Calculated properties

- MgCu₂WO₆ [R3, rhombohedral]: AM05 largest spin moment on one atom 0.000 μB
- AgMn₂InTe₄ [I4̄2m, tetragonal], +0.75% (001) biaxial strain: mBJ largest spin moment on one atom 4.180 μB
- CaVO₃ [Cmcm, orthorhombic]: MVS largest spin moment on one atom 1.017 μB
- NiRhF₆ [R3̄, rhombohedral], biaxially strained by +2.4% in the (0001) plane, cell otherwise fixed: sX-LDA largest spin moment on one atom 1.851 μB
- Cs2MoOF5 [I4mm]: DFT (LDA) largest spin moment on one atom 0.943 μB
- CoSnCl₅F [P1, triclinic], pressurized to 0.5 GPa: DFT-HSE06 largest spin moment on one atom 2.692 μB
- CsOsF₆ [R3̄m, rhombohedral], +2.4% shear deformation between [11̄00] and [112̄0]: r²SCAN+D3(BJ) largest spin moment on one atom 1.669 μB, energy relative to the unstrained cell 0.376 meV/atom, shear stress 0.276 GPa
- CoSn₂I₆ [C2/m, monoclinic]: M08-SO largest spin moment on one atom 2.671 μB
- NiSnO₃ [R3c, rhombohedral]: r²SCAN50 (remark: not the ground state) largest spin moment on one atom 1.831 μB
- YBaCuFeO5 [P4mm], +2% uniaxial strain along [001]: DFT-HSE06 (remark: not the ground state) largest spin moment on one atom 3.980 μB
- Rb₂VF₄ [I4/mmm, tetragonal]: DFT (LDA) largest spin moment on one atom 2.582 μB
- CsNaMoCl6 [P312], +2.4% biaxial strain in the (0001) plane, other dimensions held: DFT-HSE06 largest spin moment on one atom 1.714 μB
- RuPtO₄ [Cmmm, orthorhombic]: DFT-HSE06 largest spin moment on one atom 1.254 μB
- MnTe [P4₂/mnm, tetragonal]: DFT-r2SCAN (remark: not the ground state) largest spin moment on one atom 4.632 μB; vs experiment: MnTe (NiAs type, P63/mmc): ordered moment = 5 μB (for Mn)
- NbCoSi [F-43m], on the lattice of VCoSi: MS2 largest spin moment on one atom 0.000 μB
- Ca4AlCo3O10 [Cm]: HSEsol largest spin moment on one atom 2.948 μB
- CaInVF₆ [P312, trigonal]: DFT-r2SCAN largest spin moment on one atom 1.649 μB
- CsErS2 [R-3m], +2.4% biaxial strain in the (0001) plane, other dimensions held: r²SCAN0 largest spin moment on one atom 2.954 μB
- LiMnBr₄ [I4̄, tetragonal]: DD-RSH-CAM largest spin moment on one atom 4.168 μB
- NiV₂O₆ [C2/m, monoclinic]: LC-ωPBE largest spin moment on one atom 1.702 μB
- MnZrF₆ [R3̄, rhombohedral]: r²SCAN+rVV10 largest spin moment on one atom 4.442 μB
- ZrVSe₄ [C2/m, monoclinic]: HISS largest spin moment on one atom 1.837 μB
- CdMnTe₂ [Pmm2, orthorhombic]: DFT-HSE06 (remark: not the ground state) largest spin moment on one atom 4.692 μB
- GdCuO₂ [P6₃/mmc, hexagonal]: DFT-HSE06 largest spin moment on one atom 6.936 μB